Compound, Symmetry, System, Theory, Remark, Result
diffusion of the Ni self-interstitial along the Σ11 (113)[1-10] symmetric tilt grain boundary in fluorite NiSi2, -, -, r2SCAN, "not checked against measurements; the defect's lowest form includes an antisite, and might come apart", segregation energy from the same defect in bulk NiSi2 (negative if bound) -1.65 eV
gas-phase dissociative electron attachment e⁻ + Nb(NtBu)Br3 → Nb(NtBu)Br2 + Br⁻, -, -, PBE0-D3(BJ)//ωB97X-D3(BJ), not checked against measurements, thermochemical threshold energy at 0 K 0.67 eV
gaseous Si(CH2Ph)(OMe)3, -, name: (benzyl)trimethoxysilane, binary-encounter-Bethe (BEB) theory on Hartree-Fock orbitals with an ωB97M-V threshold, not checked against measurements, peak total electron-impact ionization cross section 29.5 Å²; electron energy at the peak of the ionization cross section 80 eV
Sc at the (10-11)[1-210] symmetric tilt grain boundary of hcp Ru, -, "replacing Ru at the most open boundary site, coverage of one solute atom per 0.66 nm²", r2SCAN, this method missed its lab check, segregation energy from a substitutional site in bulk Ru (negative if bound) -0.47 eV
a Si dangling bond (backed by two O and one Si) near the interface of SiO2 on Si(001) (model 2), -, "0.9 Å into the amorphous SiO2 from interface 1, total charge +1, reaction: Si-H → bare Si + H in a nearby bond", r2SCAN, one path at one site in one model; the same calculation in HSE06 missed its lab check, energy of the transition state relative to the neutral passivated site alone and a hole at the valence edge of Si 2.89 eV; energy of the final state relative to the neutral passivated site alone and a hole at the valence edge of Si 2.35 eV
gaseous Al(iBu)Cl2, -, name: dichloro(isobutyl)aluminium, CCSD(T)//ωB97X-D3(BJ), -, vertical ionization energy 10.32 eV; adiabatic ionization energy 9.35 eV
B2 NiAl, Pm-3m, vacancy of Al, r2SCAN, not checked against measurements, relaxation volume -5.7 Å³; slope of the formation energy with tensile biaxial strain in the (001) plane 45 meV/%; slope of the formation energy with tensile strain under uniaxial stress along [100] 14 meV/%
a-HfO2 slab with 6.7 surface OH per nm², -, "reaction O-H* + HfCp2Cl2 → O-Hf(C5H5)Cl2* + CpH (HfCp2Cl2 = dichlorobis(cyclopentadienyl)hafnium) at a full inhibitor layer of bis(dimethylamino)dimethylsilane (bound by SiMe2(NMe2)2 + H* → SiC4H12N* + C2H7N; 1.7 per nm²), less one molecule per cell,, cell footprint 1.19 nm², gas pressure set to 10 Pa", transition-state theory on r2SCAN+rVV10, "not checked against measurements; from a constrained structure, not a true saddle; one patch of a glass that a learned potential made; with estimated vibrations", log10 of the prefactor of the reaction from the adsorbed state in s⁻¹ (250 °C) 11.6; log10 of the rate constant of the reaction from the adsorbed state in s⁻¹ (250 °C) -9.8
"SiO2(101) (α-cristobalite, 4.9 single silanols per nm² as prepared) after adsorption of HF to a coverage of 2.5 per nm²", -, 1.63 nm² surface cell, r2SCAN+rVV10, -, number of broken back bonds in the cell 0.0
InGaZnO4 in a low-density amorphous state at 5.24 g/cm³, -, "In atom (bonded to 4 O; 3.73 Å from the defect) at an O vacancy holding one H (charge -1; as H on metal; the missing O was bonded to 2 In and 1 Zn; nearest metals In at 1.6 Å, In at 1.8 Å, Zn at 2.2 Å, Zn at 2.6 Å and In at 3.4 Å)", HSE06 on r2SCAN geometries, "such values missed their lab check, which had only other elements; a learned potential made the glass; metals trap two of the electrons, and in HSE06 such forms are almost never as stable as charge +1", quadrupole coupling C_Q of ¹¹⁵In 282 MHz
bare W(110), -, "N atom (in C5H15N2Si; bonded to 2 C and Si) of reacted SiMe2(NMe2)2 (split into C5H15N2Si (on W) and CH3 (on W)), coverage 0.88 per nm²", RPBE ΔSCF on r2SCAN+rVV10 geometries, "its lab check passed, but had no case like this; other products may be lower", "core-level N 1s binding energy (from the Fermi level, calibrated to one measured line) 398.31 eV"
Ge, -, "N on a lattice site, defects of charge -1, ignoring scattering from mobile carriers", PBEsol (partly with r2SCAN force constants) + T-matrix and Boltzmann transport, "the same calculation in r2SCAN missed its lab check on dopants that give free carriers; from a small supercell, whose images affect the defect strongly; the host's gap nearly or wholly closes in this functional; the force constants are rough", lattice thermal conductivity at 300 K (1e17 defects/cm³) 49.9 W/(m K); lattice thermal conductivity at 300 K (1e18 defects/cm³) 49.7 W/(m K); lattice thermal conductivity at 300 K (1e19 defects/cm³) 48.0 W/(m K); lattice thermal conductivity at 300 K (1e20 defects/cm³) 37.6 W/(m K); lattice thermal conductivity at 300 K (1e21 defects/cm³) 17.3 W/(m K)
gas-phase dissociation Mg(OH)(OiPr) → Mg(OH) + OiPr, -, -, PBE0-D3(BJ)//ωB97X-D3(BJ), not checked against measurements, bond dissociation energy at 0 K 3.83 eV
a-GaZnO (Ga:Zn = 2:1), -, "Ga atom (bonded to 5 O; 3.55 Å from the defect) at interstitial H (charge -1; as a hydroxyl; nearest metals Zn at 2.4 Å, Zn at 2.5 Å, Zn at 2.6 Å, Zn at 2.8 Å and Ga at 2.8 Å)", r2SCAN, "not checked against measurements; a learned potential made the glass; metals trap two of the electrons, and in HSE06 such forms are almost never as stable as charge +1; includes a lasting rearrangement of the glass; without the cell's charged background, about 0.2 eV higher per unit of positive charge; with the core hole its sign may differ", initial-state Ga 1s binding-energy shift (relative to its element's mean in the defect-free film) -0.53 eV; initial-state Ga 1s binding-energy shift (relative to the same atom without the defect) -0.10 eV
electron-impact ion-pair formation from gas-phase SbOF3 giving SbOF2⁺ and F⁻, -, -, ωB97M-V//ωB97X-D3(BJ), "not checked against measurements; unsure, as CCSD(T) disagrees; a ground state's spin is unsure", thermochemical threshold energy at 0 K 11.33 eV
Hf substituting for Zr in free-standing monolayer 1T-ZrSe2, -, -, HSE06, -, most stable charge with Fermi level in mid gap 0.00 e; only stable charge 0.00 e
wurtzite Al0.67Sc0.33N alloyed with Zn at 4.17% of the metal sites and O at 4.17% of the non-metal sites, -, "fully relaxed, single Al30Sc16Zn2N46O2 SQS", HSE06, not checked against measurements, lattice constant a 3.277 Å; lattice constant c 4.961 Å
4H-SiC, P63mc, "P on Si's site next to interstitial H, 4H polytype, charge +1, spin 1/2, on the hexagonal site of Si, about C3v symmetry, nucleus: P with 1 H at 1.75 Å and 3 C at 1.77 Å, part of the defect and with the most spin", HSE06, this charge is never the stable one; the isotropic part lacks core polarization, isotropic ³¹P hyperfine coupling a 442 MHz; axial ³¹P hyperfine coupling b (A∥ = a + 2b) 196 MHz
Ru at the Σ13 (431) symmetric tilt grain boundary about [-111] in fcc Cu, -, "substitutional at the most compressed Cu site, one solute per 0.98 nm²", r2SCAN, this method missed its lab check, segregation energy from a substitutional site in bulk Cu (negative if bound) 0.09 eV
the gas-phase reaction Al(CH3O)Cl2 → AlHCl2 + HCHO, -, -, transition-state theory on PBE0-D3(BJ) with Lindemann falloff, the same calculation in ωB97M-V missed its lab check on main-group rates; the saddle lies below the separated products, "log10 of the rate constant in s⁻¹ (300 °C, in 100 Pa of N2) -3.8"
surface reaction Mo(NH)F3(ads) + H(ads) → Mo(NH)F2(ads) + HF(ads) on Mo/N-terminated β-Mo2N(001), -, -, rev-vdW-DF2, this method puts whole depositions too far uphill, reaction energy (each species adsorbed separately) 1.87 eV
the reaction CHNHCHC* → CCHNHC* + H* on Ni(111), -, -, harmonic transition-state theory on RPBE//rev-vdW-DF2, -, "log10 of the forward rate constant in s⁻¹ (200 °C) 9.7; log10 of the forward rate constant in s⁻¹ (300 °C) 10.3; log10 of the forward rate constant in s⁻¹ (400 °C) 10.8; log10 of the backward rate constant in s⁻¹ (300 °C, per site at unit coverages) 7.1"
amorphous Ga2O3 (a-Ga2O3), -, "O atom (bonded to 3 Ga; 3.03 Å from the defect) at an O vacancy (charge +2; the missing O was bonded to 3 Ga; nearest metals Ga at 2.3 Å, Ga at 2.4 Å, Ga at 2.7 Å, Ga at 3.0 Å and Ga at 3.3 Å)", r2SCAN, such values missed their lab check; a learned potential made the glass, quadrupole coupling C_Q of ¹⁷O 4.27 MHz; field-gradient asymmetry η 0.36
amorphous In-Ga-Zn oxide (In:Ga:Zn = 1:3:6), -, "O vacancy holding one H (charge 0; as H on metal; the missing O was bonded to 2 Ga and 2 Zn; nearest metals Zn at 1.8 Å, Zn at 2.2 Å, Ga at 2.7 Å, Ga at 3.1 Å and Ga at 3.4 Å)", r2SCAN, not checked against measurements; a learned potential made the glass; this form is never the stable one in HSE06, "standard deviation of the whole ESR pattern from In, Ga and H hyperfine splittings 86.9 mT; standard deviation of the whole ESR pattern from In, Ga and H hyperfine splittings (without the nucleus that adds most) 5.5 mT; participation ratio of the spin (as a share of a cell of about 150 atoms) 0.044"